Simulation summary

a-In-Zn-O (cation ratio In:Zn = 2:1), O atom (bonded to 4 In; 3.24 Å from the defect) at an O vacancy holding one H (charge -1; as H on metal; the missing O was bonded to 3 In; nearest metals In at 2.0 Å, In at 2.0 Å, In at 2.2 Å, In at 3.3 Å and In at 3.8 Å) | r²SCAN (remark: not checked against measurements; a learned potential made the glass; the structure isn't a minimum in HSE06; it may ionize in a larger cell; metals trap two of the electrons, and in HSE06 such forms are almost never as stable as charge +1; includes a lasting rearrangement of the glass; without the cell's charged background, about 0.2 eV higher per unit of positive charge; with the core hole its sign may differ) | initial-state O 1s binding-energy shift (relative to its element's mean in the defect-free film): 0.33 eV | initial-state O 1s binding-energy shift (relative to the same atom without the defect): 0.21 eV
low quartz (SiO2), vacancy–hafnium defect pair (VO–HfSi), charge -1, spin 1/2, about C1 symmetry, nucleus: O with 2 Si at 1.61 to 1.62 Å, 3.5 Å from the atom with the most spin | r2SCAN on HSE06 geometries (remark: a lower, rearranged state exists) | quadrupole coupling eQVzz/h of ¹⁷O: -5.15 MHz | net spin on the atom (in its Voronoi cell): 0.036 electrons
gaseous MoCl3I⁻, quartet, anion of: trichloroiodomolybdenum | ωB97X-D3(BJ) | Hirshfeld charge on the Mo atom: 0.40 e | least positive Hirshfeld charge on one Cl atom: -0.38 e | most positive Hirshfeld charge on one Cl atom: -0.31 e | Hirshfeld charge on the I atom: -0.39 e | Hirshfeld spin population on the Mo atom: 2.46 | lowest Hirshfeld spin population on one Cl atom: 0.12
an O vacancy with added 2 H near the interface of amorphous SiO2 on amorphous InGaZnO4 (model 2), 1.7 Å into the amorphous SiO2 from interface 1 | HISS (remark: one site in one model; shallow levels aren't counted; the passivant doesn't stay bonded at the defect; includes a wider rearrangement of the stack; its depth differs with its charge) | stable charge with the Fermi level at the VBM of amorphous InGaZnO4: 4 e | stable charge with the Fermi level at the CBM of amorphous InGaZnO4: 0.00 e
gas-phase dissociative ionization e⁻ + Mg(OMe) → Mg + OCH3⁺ (rearranged) + 2 e⁻ | ωB97M-V//ωB97X-D3(BJ) (remark: not checked against measurements) | thermochemical threshold energy at 0 K: 9.40 eV
AlN, substitutional gold on the aluminum site (AuAl), charge -2, no free-carrier scattering, 1e20 defects/cm³, 300 K, relaxation-time approximation | r2SCAN + T-matrix and Boltzmann transport (remark: this method missed its lab check on dopants that give free carriers; the defect's scattering is probably a little low; may not be converged in the phonon mesh; rough, as an atom is too loosely held to be harmonic) | phonon frequency (below which 50% of the heat is carried): 4.9 THz | phonon mean free path (below which 50% of the heat is carried): 120 nm
zinc- and silicon-codoped wurtzite AlN, with 16.7% and 16.7% of cation sites occupied, respectively, (0001) film at +3% biaxial strain, one quasi-random Al32Zn8Si8N48 cell, single domain | r2SCAN+rVV10 (remark: this method missed its lab check) | piezoelectric constant d33,f of a clamped film (along its normal): 5.65 pm/V
an adlayer of atomic B on Ni(111), 0.85 nm² cell | rev-vdW-DF2 | work function (1.2 per nm²): 5.35 eV | mean Bader charge per adsorbate (1.2 per nm²): -0.01 e | work function (23.6 per nm²): 5.28 eV | mean Bader charge per adsorbate (23.6 per nm²): -0.02 e
amorphous Si3N4 surface with 4.3 F/nm² and 4.3 NH/nm², etch step (*N)3SiF + HCl(g) → (*N)2SiClF + *NH (HCl breaking the Si-N back bond), at the Si that starts bonded to F at 1.58, N at 1.73, N at 1.77 and N at 1.80 Å, whose 1.77 Å bond breaks, 1.16 nm² cell | rev-vdW-DF2//r2SCAN+rVV10 (remark: not checked against measurements; its edge-sharing tetrahedra may be unusually reactive; one patch of a glass that a learned potential made; one site of one small amorphous model; the surface is metastable, as it has a lower form) | reaction energy (from the separated reactants to the product): 0.19 eV
amorphous InGaZnO4 (cooled at 3 K/ps), Ga atom (bonded to 4 O; 3.51 Å from the defect) at an O vacancy (charge +2; the missing O was bonded to 2 In and 1 Zn; nearest metals In at 2.2 Å, Zn at 2.5 Å, Ga at 2.9 Å, In at 3.4 Å and Zn at 3.5 Å) | r²SCAN (remark: such values missed their lab check; a learned potential made the glass) | quadrupole coupling C_Q of ⁷¹Ga: 23.7 MHz | field-gradient asymmetry η: 0.63
gas-phase dissociative ionization e⁻ + BaMe → Ba⁺ + CH3 + 2 e⁻ | CCSD(T)//ωB97X-D3(BJ) (remark: not checked against measurements) | thermochemical threshold energy at 0 K: 6.88 eV
Si(111), with one H on each top Si atom, etch step (*Si)Si(OH)3 → *Si(OH) + Si(OH)2(g) (Si(OH)2 leaving), 1.15 nm² cell | rev-vdW-DF2//r2SCAN+rVV10 (remark: r2SCAN+rVV10 missed its lab check on barriers; a lower path may exist; the products lie above the transition state; the saddle covers only part of the step) | activation barrier: 1.71 eV | overall barrier (largest rise from any state to a later one, desorption included): 1.98 eV
O interstitial in amorphous In-Ga-Zn-O (In:Ga:Zn = 5:1:6), at a site where it rests at charge 0 as a peroxide ion, with O bonded to In at 2.24 Å, In at 2.31 Å, Zn at 2.42 Å, and O bonded to In at 2.20 Å, In at 2.31 Å, In at 2.35 Å | HISS (remark: a learned potential made the glass; not checked against measurements, and a related check on crystals missed; a single hole may be bound too weakly; one site in one model) | effective correlation energy U: -1.35 eV
rhombohedral B13C2, r2SCAN structure | r2SCAN + Boltzmann transport with a constant relaxation time (remark: this method missed its lab check on Hall coefficients for a constant mean free path) | ordinary weak-field Hall coefficient at 295 K (negative if electron-like) (field along a): 0.689 ×10⁻¹⁰ m³/C | ordinary weak-field Hall coefficient at 295 K (negative if electron-like) (field along c): 0.073 ×10⁻¹⁰ m³/C | ordinary weak-field Hall coefficient at 295 K (negative if electron-like) (averaged over directions): 0.484 ×10⁻¹⁰ m³/C
amorphous In-Ga-Zn oxide (In:Ga:Zn = 3:2:1), O atom (neighbours Ga at 1.86 Å (which has 4 O), In at 2.12 Å (4 O), In at 2.44 Å (6 O), In at 2.49 Å (6 O); 2.95 Å from the defect) at an O vacancy (charge +1; the missing O was bonded to 3 In and 1 Ga; nearest metals Ga at 1.5 Å, In at 1.9 Å, In at 2.3 Å, In at 2.9 Å and Ga at 3.7 Å) | LAK on r2SCAN geometries (remark: not checked against measurements; a learned potential made the glass; this form is never the stable one in HSE06) | isotropic ¹⁷O hyperfine coupling: -39.3 MHz | principal ¹⁷O hyperfine value (smallest in size): -24.8 MHz | principal ¹⁷O hyperfine value (middle in size): -25.0 MHz | principal ¹⁷O hyperfine value (largest in size): -68.2 MHz
the reaction AlH2(N(CH3)3)* → AlH2* + N(CH3)3* on Ir(111) | harmonic transition-state theory on RPBE//rev-vdW-DF2 (remark: a bond is so stretched that an adsorbate may be little more than its pieces) | log10 of the backward rate constant in s⁻¹ (300 °C, per site at unit coverages): 8.2